First-principles data

According to PBEsol, HfZrSi2O8 (Immm, no. 71) has a V/N of 10.2 Å^3/atom. At the PBE+D3(BJ) level, W2MoReTe8 (Pm, no. 6) (+0.8% (001) biaxial strain) shows a calculated Eg of 0.00 eV.